First-principles data

compound; system; functional; remark; log10 of the equilibrium fractional coverage by the intact molecule at 250 °C, ignoring reactions
amorphous SiO₂ surface bearing 4.1 OH groups per nm²; AlCl3 adsorbed, 1.45 nm² cell, gas at 10 Pa; transition-state theory on r2SCAN+rVV10; "not checked against measurements; one patch of a glass that a learned potential made; the reference surface relaxed to a lower form; the slab has a lower form"; 0.0
clean (110) surface of tungsten; tricarbonyl(cycloheptatriene)molybdenum adsorbed, 1.13 nm² cell, gas at 10 Pa; transition-state theory on rev-vdW-DF2//r2SCAN+rVV10; "this method missed its lab check on desorption; the adsorbed molecule has a nearly broken bond"; 0.0